Computed values

With DFT-r2SCAN, we obtain for Fr2NbSeBr5 [I4mm, tetragonal] an average volume per atom of 37.1 Å³/atom.

Calculations on Sc4S2TeSeH4 [C2/m, monoclinic] with DFT-PBEsol yield an average volume per atom of 13.5 Å³/atom.